First-principles data

Formula; Symmetry; Case; Method; Remark; Result
hydroxylated (101) face of α-cristobalite SiO2 with 4.9 OH nm⁻² present as single silanols; -; "band of the C-C stretch of CH bonded to two C and Ru (mixed with the bend of CH bonded to two C and Ru; the higher in wavenumber of 2 such; 2 modes per cell) at the reacting site before the step O-Ru(C5H5)* + HCOOH → O-Ru(O2CH)* + CpH (earlier: RuCp2 binds at O-H and loses Cp as CpH), cell covering 1.6 square nanometres"; r²SCAN+rVV10; such values missed their lab check in r2SCAN+rVV10; "harmonic wavenumber (intensity-weighted mean) 1370 cm-1; harmonic wavenumber with D in place of H 1343 cm-1"
bare Mo(110) surface; -; band of the antisymmetric deformation of CH3 bonded to In (2 modes per cell) at the reacting site after the step InMe3 → InMe2* + Me*, cell covering 1.1 square nanometres; r²SCAN+rVV10; "such values missed their lab check in r2SCAN+rVV10; the product may have lower forms"; "harmonic wavenumber (intensity-weighted mean) 1438 cm-1; harmonic wavenumber with D in place of H 1043 cm-1"
HfO2; Pca21; interstitial H next to interstitial H, charge -2, C1 symmetry, local vibrational mode: the 2nd highest of 6; PBEsol at r²SCAN's lattice; -; harmonic wavenumber (96-site cell, one k-point) 1556 cm-1
aluminium nitride; -; nitrogen interstitial next to a nitrogen interstitial (N_{i}–N_{i}), charge -1, C1 symmetry, local vibrational mode: the 3rd highest of 3 found about its light atoms; PBEsol at r²SCAN's lattice; the defect has a further local mode, which wasn't calculated; harmonic wavenumber 962 cm-1
indium monophosphide; -; indium-site silicon next to indium-site cadmium (SiIn–CdIn), charge 0, Cs symmetry, local vibrational mode: the highest of 8 found about its light atoms, mainly a stretch of P-Si; HSE06 at r²SCAN's lattice; further local modes may be missing; harmonic wavenumber (64-site cell, one k-point) 438 cm-1
carbon; Fd-3m; carbon interstitial next to a carbon interstitial (C_{i}–C_{i}), charge -1, C1 symmetry, local vibrational mode: the 2nd highest of 9 found about its light atoms; PBEsol at r²SCAN's lattice; -; harmonic wavenumber 1809 cm-1
hydroxylated bixbyite In2O3(111), with 3.4 bridging OH per nm²; -; "band of the antisymmetric Si-C stretch of CH3 bonded to Si (mixed with the rock of CH3 bonded to Si; one mode per cell) at the reacting site after the step O-H* + SiMe3(NMe2) → O-SiMe3* + HNMe2, 1.8 nm² cell"; rev-vdW-DF2; "such values missed their lab check in r2SCAN+rVV10; the product may have lower forms"; harmonic wavenumber 668 cm-1
H/Si(110) (H-capped everywhere but the reacting site); -; band of the symmetric B-H stretch of BH2 bonded to Ge (one mode per cell) at the reacting site after the step BH3(g) → BH2* + H* (at two bonded surface atoms (bare Ge and bare Ge)), cell covering 1.3 square nanometres; rev-vdW-DF2; the product may have lower forms; harmonic wavenumber 2515 cm-1